First-principles data

SCAN run on Cd₂PbP₂ in P4̄m2 (remark: doubtful: it includes the strain energy of another functional's geometry) finished: heat of formation = 0.1 eV atom⁻¹